Calculated properties

1. a-HfO2 (6.7 OH/nm²), reaction O-H* + Hf(NMe2)4 → O-Hf(NMe2)3* + HNMe2 (Hf(NMe2)4 = tetrakis(dimethylamido)hafnium) at a full inhibitor layer of benzoic acid (bound by PhCOOH + OH* → C7H5O2* + H2O; 5.0 per nm²), less one molecule per cell,, 1.19 nm² supercell: optB88-vdW//r2SCAN+rVV10 (remark: not checked against measurements; a surface atom is drawn up, over an unknown barrier; includes a rearrangement of the surface; one patch of a glass that a learned potential made; other bonds change too; the inhibitors move aside, over an unknown barrier) reaction energy (from the separated reactants to the separated products) 0.40 eV
2. clean TiN(100) surface, reaction Ru(tmm)(CO)3 → Ru(tmm)(CO)2* + CO* (Ru(tmm)(CO)3 = tricarbonyl(trimethylenemethane)ruthenium) at a full inhibitor layer of butylsilane (bound by SiH3(nBu) → SiC4H11* + ½ H2; 5.6 per nm²), less one molecule per cell,, 1.78 nm² supercell: r2SCAN+rVV10 (remark: not checked against measurements; an unconfirmed saddle) transition-state energy (relative to the separated reactants) 1.43 eV, activation barrier (from the adsorbed state) 1.95 eV, shift of the transition-state energy by the inhibitor (inhibited less uninhibited surface, each at its best site) 2.20 eV
3. W(110) (clean surface), reaction C2F3O* → CF3* + CO* at a full inhibitor layer of CF3COOH (bound by CF3COOH → C2OF3* + O* + ½ H2; 3.4 per nm²), 1.48 nm² supercell: transition-state theory on rev-vdW-DF2//r2SCAN+rVV10 (remark: r2SCAN+rVV10 missed its lab check on layers' densities and losses; faster ways of decomposing weren't searched; the product can fall back, so it assumes a further step that takes 1 s; the products may lie far above their lowest places; with estimated vibrations) log10 of the net rate per site in s⁻¹, ignoring competing reactions (150 °C) -13.0, log10 of the net rate per site in s⁻¹, ignoring competing reactions (250 °C) -10.6, log10 of the net rate per site in s⁻¹, ignoring competing reactions (350 °C) -8.9
4. Ru(10-10) (clean surface), reaction Hf(NMe2)4 → Hf(NMe2)3* + NMe2* (Hf(NMe2)4 = tetrakis(dimethylamido)hafnium) at a full inhibitor layer of (dimethylamino)trimethylsilane (bound by SiMe3(NMe2) → SiC5H14N* + ½ H2; 2.2 per nm²), 0.92 nm² supercell: rev-vdW-DF2//r2SCAN+rVV10 (remark: not checked against measurements; its electronic state is in doubt; r2SCAN+rVV10's magnetism here may be an artefact; the inhibitors move aside, over an unknown barrier) reaction energy (from the separated reactants to the adsorbed products) 1.02 eV
5. Cu(111) (clean surface), H2 adsorbed on a full inhibitor layer of isopropanol (bound by iPrOH → C3H7O* + ½ H2; 3.4 per nm²), 1.48 nm² supercell: r2SCAN+rVV10 (remark: this method missed its lab check on layers' densities and losses) molecular adsorption energy (negative if bound) -0.07 eV
6. a-Al2O3 with 7.2 F/nm², reaction F* + HfCl4 → Cl* + HfFCl3 at a full inhibitor layer of (dimethylamino)trimethylsilane (bound by SiMe3(NMe2) → SiMe3(NMe2)*; 0.9 per nm²), 1.11 nm² supercell: HSE06-D3(BJ)//r2SCAN+rVV10 (remark: not checked against measurements; from a constrained structure, not a true saddle; one patch of a glass that a learned potential made; the slab has a lower form) transition-state energy (relative to the separated reactants) -0.86 eV, activation barrier (from the adsorbed state) 0.64 eV, shift of the transition-state energy by the inhibitor (inhibited less uninhibited surface, each at its best site) -0.04 eV
7. a-SiO2 (4.1 OH/nm²), reaction O-[C3H9Si]* + CoCp(CO)2 → O-Co(CO)2* + [C3H9Si]C5H5 (CoCp(CO)2 = dicarbonyl(cyclopentadienyl)cobalt) at a full inhibitor layer of (dimethylamino)trimethylsilane (bound by SiMe3(NMe2) + H* → SiC3H9* + C2H7N; 2.8 per nm²), less one molecule per cell,, 1.45 nm² supercell: rev-vdW-DF2//r2SCAN+rVV10 (remark: not checked against measurements; from a constrained structure, not a true saddle; one patch of a glass that a learned potential made; the slab has a lower form) transition-state energy (relative to the separated reactants) 3.61 eV, activation barrier (from the adsorbed state) 4.20 eV
8. amorphous MoO3 with 4.1 OH per nm² (a model of molybdenum's native oxide), carrying the product of Mo(cht)(CO)3 → Mo(cht)(CO)2* + CO, reaction Mo(cht)(CO)2* + H2 → MoH(cht)(CO)2* + H* (with that H on an atom that held the fragment), 1.46 nm² supercell: r2SCAN+rVV10 (remark: not checked against measurements; a higher saddle may lie on the way; a lower path may exist; a spin crossing wasn't calculated; one patch of a glass that a learned potential made; the adsorbed and transition states count from slightly different forms of the surface; the precursor's own reaction is doubtful; the reference surface relaxed to a lower form; the surface rearranged as it relaxed) activation barrier (from the adsorbed state) 1.93 eV